| crystal | symmetry | system | method | remark | result | experiment |
|---|---|---|---|---|---|---|
| bytízite (Cu3SbSe3) | - | - | DFT (r2SCAN) | - | energy of formation -0.2 eV/atom | formation enthalpy -164 kJ/mol (298 K, EMF) |
| AgCd2AlTe4(1 1 0) slab | No. 121 | terminated by Te over 2 Cd and, on the other side, terminated by AgAlTe2 over Te | r2SCAN+rVV10 | - | mean surface energy 0.41 J/m²; mean tensile surface stress averaged over directions 0.4 N/m | - |
| Zn2SnSiAs4(1 0 1) slab | No. 121 | terminated by a half-occupied layer of Sn over As | DFT (r2SCAN) | - | surface energy 0.8 J/m2 | - |
| SrSnO3 | Imma | (121) surface, ending in 2 O over O, from the bulk band edges | hybrid DFT (HSE06) | - | electron affinity 4.1 eV | - |
| K3Co2F7 | C2 | (311) surface, ending in KF over Co and 2 F | r2SCAN+U | - | filled surface states above valence top 0.16 eV; empty surface states below conduction bottom 0.16 eV; tensile surface stress averaged over directions 0.2 N/m | - |
| BiSbTe3 | No. 10 | substitutional fluorine impurity at the tellurium site, site 1e at 0.5 0.5 0, in the growth that favours it most | r2SCAN+rVV10 with HSE06 band edges | - | formation energy with Fermi level in mid gap 1.25 eV | - |
| CaSn(BO3)2 | No. 148 | self-trapped hole (STH) | DFT (r2SCAN) | - | trapping energy 0.75 eV; level above valence band 2.02 eV; distortion energy 1.27 eV | - |
| L10 MnIr(1 0 1) slab | - | terminated by MnIr over MnIr | DFT (r2SCAN) | - | surface energy 2.4 J/m2 | - |
| wurtzite AlN | P63mc | Zn on Al's site | DD-RSH-CAM | further charges may be stable | zero phonon line (electron capture at charge 0) 4.91 eV; relaxation energy (electron capture at charge 0) 0.89 eV; mean phonon energy (electron capture at charge 0) 70 meV; lower bound on the Huang Rhys factor (electron capture at charge 0) 12.6; classical barrier to nonradiative capture (electron capture at charge 0) 4.55 eV; emission peak if radiative (electron capture at charge 0) 4.02 eV | - |
| ringwoodite (Mg2SiO4) | - | (1 1 0)-oriented surface, terminated by a half-occupied layer of MgO2 over MgSiO2 | DFT (r2SCAN) | - | filled surface states above valence top 0.78 eV; empty surface states below conduction bottom 0.95 eV; tensile surface stress averaged over directions -2.4 N/m | - |
| Ti3TaO8 | P2 | (001) surface, ending in 2 O over Ti, Ti, 2 O, 2 O and Ti and, on the other side, ending in 2 O over Ta | DFT (r2SCAN) | - | mean surface energy 1.39 J/m²; mean tensile surface stress averaged over directions 0.6 N/m | - |
| La5Sn3C(10-10) slab | No. 193 | terminated by Sn over La | DFT (r2SCAN) | - | work function 4.2 eV | - |